First-principles data

r2SCAN+rVV10 run on Cs₂NaCmBr₆ [Fm-3m, #225] finished: spin splitting between the valence band edges = 0.18 eV, spin splitting between the conduction band edges = 0.96 eV
r2SCAN+U+rVV10 run on Rb4CrBr6 [P4/mnc] finished: spin splitting between the valence band edges = 1.71 eV, spin splitting between the conduction band edges = 2.01 eV
r2SCAN+U run on CrIrSbO₆ [P4₂nm, #102] finished: spin splitting between the valence band edges = 0.30 eV, spin splitting between the conduction band edges = 1.35 eV
r2SCAN+U run on ZrV3O9 [Cc] finished: spin splitting between the valence band edges = 2.41 eV, spin splitting between the conduction band edges = 0.29 eV
r2SCAN+U run on Mg₃₀NiFeO₃₂ [P4/mmm, #123] finished: spin splitting between the valence band edges = 0.91 eV, spin splitting between the conduction band edges = 0.68 eV
r2SCAN+U run on RbK₂CeBr₆ [P2₁/c, #14] finished: spin splitting between the valence band edges = 1.50 eV, spin splitting between the conduction band edges = 0.86 eV
r2SCAN+U+rVV10 run on CuMnCl5 [C2/c] finished: spin splitting between the valence band edges = 0.81 eV, spin splitting between the conduction band edges = 2.78 eV
r2SCAN+U+rVV10 run on TlCoFe₂Br₈ [P1, #1] finished: spin splitting between the valence band edges = 0.39 eV, spin splitting between the conduction band edges = 0.99 eV
r2SCAN+rVV10 run on C16H18Br2N2NiO2S4 [P-1] finished: spin splitting between the valence band edges = 0.90 eV, spin splitting between the conduction band edges = 0.01 eV
r2SCAN+rVV10 run on C₁₀H₁₀FeN₄O₁₀ [P-1, #2] finished: spin splitting between the valence band edges = 1.40 eV, spin splitting between the conduction band edges = 0.01 eV
DFT (r2SCAN) run on RbKRuF₆ [P312, #149] finished: spin splitting between the valence band edges = 0.72 eV, spin splitting between the conduction band edges = 1.84 eV
r2SCAN+U run on NiPdPuO6 [P-31c] finished: spin splitting between the valence band edges = 0.56 eV, spin splitting between the conduction band edges = 0.43 eV
r2SCAN+U run on Mg₂InWO₆ [P1, #1] finished: spin splitting between the valence band edges = 2.18 eV, spin splitting between the conduction band edges = 0.43 eV
r2SCAN+U run on InCrF₆ [R-3, #148] finished: spin splitting between the valence band edges = 2.25 eV, spin splitting between the conduction band edges = 0.75 eV
r2SCAN+U run on YFeIrO₆ [P-31c, #163] finished: spin splitting between the valence band edges = 0.51 eV, spin splitting between the conduction band edges = 1.23 eV
r2SCAN+rVV10 run on Sr2VS4 [Pnn2] finished: spin splitting between the valence band edges = 1.48 eV, spin splitting between the conduction band edges = 0.65 eV